First-principles data

| Compound | Case | Method | net spin magnetization integrated over the cell [μ_B] | Largest atomic spin magnetic moment [μ_B] |
|---|---|---|---|---|
| rhombohedral BaBiO3 | iridium incorporated on the bismuth sublattice (site 2 of 2), 1 of 8 replaced | r2SCAN+D3(BJ) | 2 | 1.028 |